| Compound | Case | Functional | Remark | Result |
|---|---|---|---|---|
| W (110), bare | reaction [C6H6N]* + HfCpCl3 → Cl* + [C6H6N]Hf(C5H5)Cl2* (HfCpCl3 = trichloro(cyclopentadienyl)hafnium) at a full inhibitor layer of aniline (bound by aniline → C6H6N* + ½ H2; 2.7 per nm²), 1.48 nm² cell | r2SCAN+rVV10 | an unconfirmed saddle | Bader partial charge on the reacting W atom in the transition-state structure 0.18 e; Bader partial charge on the reacting N atom in the transition-state structure -1.26 e; Bader partial charge on the reacting Hf atom in the transition-state structure 2.29 e; Bader partial charge on the reacting Cl atom in the transition-state structure -0.70 e |
| Cu (100), bare | reaction Ru(tmm)(CO)3 → C7H5O3Ru* + H* (by C-H scission; Ru(tmm)(CO)3 = tricarbonyl(trimethylenemethane)ruthenium), 1.01 nm² cell | RPBE//r2SCAN+rVV10 | r2SCAN+rVV10 missed its lab check on barriers; the adsorbed molecule has a nearly broken bond | reaction barrier from the adsorbed state 1.64 eV |
| amorphous HfO₂ surface bearing 6.7 OH groups per nm² | reaction O-H* + ZnEt2 → O-ZnEt* + C2H6 (ZnEt2 = diethylzinc), 1.19 nm² cell, gas at 10 Pa | transition-state theory on HSE06-D3(BJ)//r2SCAN+rVV10 | r2SCAN+rVV10 missed its lab check on sticking probabilities; one patch of a glass that a learned potential made | Arrhenius activation energy of the reaction from the adsorbed state at 250 °C 0.61 eV; log10 of the first-order rate constant for reaction of the adsorbed species, in s⁻¹, at 250 °C 6.1; log10 of the rate constant of the reverse reaction in s⁻¹ at 250 °C -3.9; log10 of the reactive uptake coefficient at 250 °C -0.8 |
| amorphous SiO₂ surface bearing 4.1 OH groups per nm² | (1,3-cyclohexadiene)(methylcyclopentadienyl)iridium adsorbed on a full inhibitor layer of (dimethylamino)trimethylsilane (bound by SiMe3(NMe2) + H* → SiC3H9* + C2H7N; 2.8 per nm²), 1.45 nm² cell, gas at 10 Pa | transition-state theory on r2SCAN+rVV10 | not checked against measurements; one patch of a glass that a learned potential made; the slab has a lower form; with estimated vibrations | log10 θ_eq of the intact molecule at 250 °C, neglecting reactions -9.2 |